First-principles data

## ScZn2Te3Cl (P-6m2)
optB88-vdW results
E_f: -0.69 eV/atom

## ordered NiGe₀.₂₅Si₀.₇₅ (Pm)
GGA-PBE results
E_f: -0.44 eV/atom

## SnMgS₂ (P4mm)
rSCAN results
remark: doubtful: it includes the strain energy of another functional's geometry
E_f: -0.78 eV/atom

## Mg₃SnO₄ (C2/m)
GGA-PBE results
E_f: -2.10 eV/atom

## Pb₂SnTiO₆ (Fm3̄m)
GGA-PBE results
E_f: -1.80 eV/atom

## Y₄Bi₂NbSbS₁₄ (C2/m)
GGA-PBE results
E_f: -1.01 eV/atom

## ordered Sn₀.₁₂₅Ge₀.₈₇₅ (P4̄3m)
SevenNet-l3i5 (machine-learned potential) results
E_f: 0.01 eV/atom

## ordered Ti₀.₅Hf₀.₅C (P3m1)
r²SCAN+rVV10 results
E_f: -0.79 eV/atom

## LiPtNiF₆ (P4₂nm)
PBE+U results
E_f: -2.13 eV/atom

## ordered Sn₀.₄Si₀.₆C (R3m)
rev-vdW-DF2 results
E_f: 0.66 eV/atom

## lanthanum lutetium oxide (P3m1)
SCAN results
remark: doubtful: it includes the strain energy of another functional's geometry
E_f: -3.75 eV/atom

## Zn5S2Se2Te (I-4m2)
PBE+D3(BJ) results
E_f: -0.71 eV/atom

## In2Al2PAs3 (R3m)
MACE-MPA-0 (machine-learned potential) results
E_f: -0.34 eV/atom

## SrHfSb2Se2 (P4mm)
GGA-PBE results
E_f: -0.97 eV/atom

## NbMo2ReS8 (P-6m2)
GGA-PBEsol results
remark: doubtful: it includes the strain energy of another functional's geometry
E_f: -0.87 eV/atom

## Mg₂TiSiO₆ (Cm)
GGA-PBE results
E_f: -2.73 eV/atom

## Bi2InSbS6 (R3m)
DFT-LDA results
E_f: -0.51 eV/atom

## GeTiO₄ (P3̄m1), P3̄m1 atomic arrangement with 62% mixed pairs
GGA-PBEsol results
E_f: -2.34 eV/atom

## AlIn₅N₆ (P6̄m2)
RPBE+D3 results
remark: doubtful: it includes the strain energy of another functional's geometry
E_f: 0.46 eV/atom

## PdCoNi₆ (P4/mmm)
MACE-MPA-0 (machine-learned potential) results
E_f: 0.02 eV/atom

## VCl2I2 (Cmmm)
r²SCAN+D3(BJ) results
E_f: -1.09 eV/atom

## rocksalt lanthanum nitride (Fm3̄m)
MACE-MPA-0 (machine-learned potential) results
E_f: -1.38 eV/atom
experiment: formation enthalpy = -72 kcal/mol (298 K)

## tungsten trisulfide (P6/mmm)
DFT-LDA results
remark: doubtful: it includes the strain energy of another functional's geometry
E_f: -0.15 eV/atom

## Ag₄Pd (Ccce)
GGA-PBEsol results
E_f: 0.29 eV/atom